First-principles data

Pb7Ni8SnI8O48 [C2, no. 5]
functional: HSE
energy of formation: -0.71 eV per atom